Computed values

Compound & System & Theory & Remark & Result \\
\hline
gas-phase abstraction Ir(EtCp)(chd) + CH3 → Ir(cyclo[C(CHCH3)CHCHCHCH])(chd) + CH4 & chd: 1,3-cyclohexadiene & transition-state theory with Eckart tunneling on ωB97M-V//ωB97X-D3(BJ) & not checked against measurements & log10 of the reaction probability per collision (100 °C, high-pressure limit) -8.9; log10 of the reaction probability per collision (200 °C, high-pressure limit) -8.1; log10 of the reaction probability per collision (300 °C, high-pressure limit) -7.5; log10 of the reaction probability per collision (400 °C, high-pressure limit) -7.0 \\
amorphous TiO2 with 4.1 OH per nm² & reaction [C4H9S]* + Hf(NMe2)4 → NMe2* + [C4H9S]Hf(NMe2)3 (Hf(NMe2)4 = tetrakis(dimethylamido)hafnium) at a full inhibitor layer of butanethiol (bound by BuSH + OH* → C4H9S* + H2O; 2.7 per nm²), 1.46 nm² cell, gas at 10 Pa & transition-state theory on optB88-vdW//r2SCAN+rVV10 & not checked against measurements; no saddle was found; one patch of a glass that a learned potential made; the products lie above the transition state; with estimated vibrations & log10 of the reaction probability per collision (250 °C) -3.0 \\
(0001) surface of wurtzite CoO bearing 5.7 bridging OH groups per square nanometre, representing cobalt native oxide & reaction O-H* + MoO2Cl2 → O-MoO2Cl* + HCl, 1.40 nm² cell, gas at 10 Pa & transition-state theory on optB88-vdW//r2SCAN+rVV10 & r2SCAN+rVV10 missed its lab check on sticking probabilities; a lower path may exist; a structure isn't fully relaxed; other bonds change too; this method nearly closes the oxide's gap & log10 of the reaction probability per collision (250 °C) 0.0 \\
amorphous HfO$_2$ surface bearing 6.7 OH groups per nm² & reaction O-H* + Ru(EtCp)2 → O-Ru(EtCp)* + EtCpH (Ru(EtCp)2 = bis(ethylcyclopentadienyl)ruthenium) at a full inhibitor layer of aniline (bound by aniline + OH* → C6H6N* + H2O; 4.2 per nm²), less one molecule per cell,, 1.19 nm² cell, gas at 10 Pa & transition-state theory on rev-vdW-DF2//r2SCAN+rVV10 & not checked against measurements; no saddle was found; one patch of a glass that a learned potential made; the products lie above the transition state; with estimated vibrations & log10 of the reaction probability per collision (250 °C) -16.5 \\
gas-phase protolysis Si(CH3)3(N(CH3)2) + N2H4 → Si(CH3)2(N(CH3)2)(NHNH2) + CH4 & - & transition-state theory with Eckart tunneling on ωB97M-V//ωB97X-D3(BJ) & this method missed its lab check on rates & log10 of the reaction probability per collision (100 °C, high-pressure limit) -32.7; log10 of the reaction probability per collision (200 °C, high-pressure limit) -27.1; log10 of the reaction probability per collision (300 °C, high-pressure limit) -23.4; log10 of the reaction probability per collision (400 °C, high-pressure limit) -20.8 \\
MoO$_2$Br$_2$ + HI → MoO$_2$BrI + HBr (gas-phase protonolysis) & - & transition-state theory with Eckart tunneling on ωB97M-V//ωB97X-D3(BJ) & this method missed its lab check on rates & log10 of the reaction probability per collision (100 °C, high-pressure limit) -13.0; log10 of the reaction probability per collision (200 °C, high-pressure limit) -11.0; log10 of the reaction probability per collision (300 °C, high-pressure limit) -9.8; log10 of the reaction probability per collision (400 °C, high-pressure limit) -8.8 \\
formation of WO(OH)₂Cl₂ from WO₂Cl₂ and H₂O via gas-phase addition & - & transition-state theory with Eckart tunneling on ωB97M-V//ωB97X-D3(BJ) & not checked against measurements; may be far slower at low pressure & log10 of the reaction probability per collision (100 °C, high-pressure limit) -10.8; log10 of the reaction probability per collision (200 °C, high-pressure limit) -9.6; log10 of the reaction probability per collision (300 °C, high-pressure limit) -8.8; log10 of the reaction probability per collision (400 °C, high-pressure limit) -8.1 \\
the gas-phase oxidative addition Ir(acac)(CO)2 + N2H4 → Ir(acac)(NH2)2(CO)2 & acac: acetylacetonate & transition-state theory with Eckart tunneling on ωB97M-V//ωB97X-D3(BJ) & this method missed its lab check on rates; spin-contaminated; may be far slower at low pressure & log10 of the reaction probability per collision (100 °C, high-pressure limit) -34.5; log10 of the reaction probability per collision (200 °C, high-pressure limit) -28.3; log10 of the reaction probability per collision (300 °C, high-pressure limit) -24.2; log10 of the reaction probability per collision (400 °C, high-pressure limit) -21.3 \\
gas-phase ligand exchange via proton transfer WCl$_6$ + CH$_3$CH(CH$_3$)OH → W(CH$_3$CH(CH$_3$)O)Cl$_5$ + HCl & - & transition-state theory with Eckart tunneling on ωB97M-V//ωB97X-D3(BJ) (ωB97X-V for some structures) & this method missed its lab check on rates & log10 of the reaction probability per collision (100 °C, high-pressure limit) -13.3; log10 of the reaction probability per collision (200 °C, high-pressure limit) -11.7; log10 of the reaction probability per collision (300 °C, high-pressure limit) -10.6; log10 of the reaction probability per collision (400 °C, high-pressure limit) -9.8 \\
gas-phase reaction MoOF4 + SiCl(OSiH3)3 → Mo(OSi(OSiH3)3)ClF4 & second reactant: a molecular model of a chloride; surface modeled: silica & transition-state theory with Eckart tunneling on ωB97M-V//ωB97X-D3(BJ) & not checked against measurements & log10 of the reaction probability per collision (100 °C, high-pressure limit) -24.3; log10 of the reaction probability per collision (200 °C, high-pressure limit) -20.7; log10 of the reaction probability per collision (300 °C, high-pressure limit) -18.3; log10 of the reaction probability per collision (400 °C, high-pressure limit) -16.6 \\
clean TiN(100) surface & reaction Ru(tmm)(CO)3 → Ru(tmm)(CO)2* + CO* (Ru(tmm)(CO)3 = tricarbonyl(trimethylenemethane)ruthenium) at a full inhibitor layer of CF3COOH (bound by CF3COOH → C2O2F3* + ½ H2; 5.6 per nm²), 1.78 nm² cell, gas at 10 Pa & transition-state theory on r2SCAN+rVV10 & not checked against measurements; from a constrained structure, not a true saddle; with estimated vibrations & log10 of the reaction probability per collision (250 °C) -58.4 \\
Ru (0001), bare & reaction ethanedithiol → C2H5S2* + H* (by S-H scission; ethanedithiol = 1,2-ethanedithiol), 1.01 nm² cell, gas at 10 Pa & transition-state theory on r2SCAN+rVV10 & this method missed its lab check on sticking probabilities; an upper limit; no saddle was found & log10 of the reaction probability per collision (250 °C) 0.0 \\